First-principles data

- SrPt2SnAs [P21/m]: r²SCAN minimum atomic pair distance r_min 2.494 Å
- AgAuCuSn [P21/m]: r²SCAN minimum atomic pair distance r_min 2.725 Å
- Ti2Te3 [C2/m]: r²SCAN minimum atomic pair distance r_min 2.726 Å
- La2MnNiO6 [P21/c]: HSE06 minimum atomic pair distance r_min 1.893 Å